GAM gives Sn$_4$Si$_3$C (space group P3m1, trigonal) a near-Fermi-level density of states (DOS, window half-width ≈ 0.2 eV) of 0.080 states/eV per atom. optPBE-vdW predicts that SnSi$_7$ (space group R3, rhombohedral) (+1.5% biaxial strain in the (0001) plane) has a volume of 21 A^3/atom. r²SCAN+SOC predicts that Zn$_2$AuMgSe$_4$ (space group I$\bar{4}$2m, tetragonal) (+1.2% biaxial strain in the (001) plane) has a near-Fermi-level density of states (DOS, window half-width ≈ 0.2 eV) of 0.651 states/eV per atom, a strain-induced change in total energy of 1.065 meV/atom and an average in-plane stress (tensile positive) of 0.561 GPa. rVV10 predicts that VF$_2$Cl$_2$ (space group P2/c, monoclinic) (at 4.5 GPa) (remark: doubtful: two programs disagree under rVV10) has a near-Fermi-level density of states (DOS, window half-width ≈ 0.2 eV) of 0.657 states/eV per atom. r²SCAN predicts that CuTa (space group Cmcm, orthorhombic) has a near-Fermi-level density of states (DOS, window half-width ≈ 0.2 eV) of 0.640 states/eV per atom, a mean carrier speed at the Fermi energy of 4.298 10⁵ m/s, an orientationally averaged unscreened plasma frequency of 5.091 eV and an orientation-averaged ρλ product of 9.655 10⁻¹⁶ Ω m². HSE predicts that NiMgO$_2$ (space group P4/mmm, tetragonal) has a computed bandgap energy of 3.1 eV. GGA-PBEsol gives Hf2SnSiO8 (space group Cmm2) (remark: without LO-TO splitting) a highest phonon wavenumber at q = 0 (without LO–TO splitting) of 813 1/cm. r²SCAN gives Mg$_3$ZnS$_3$Se (space group R3m, rhombohedral) (+1.5% biaxial strain in the (11-20) plane, other dimensions held) an average nearest-neighbour interatomic distance of 2.445 angstrom, a min. Se–1NN distance of 2.536 angstrom and a longest center-to-vertex distance in the Se coordination polyhedron of 2.602 angstrom.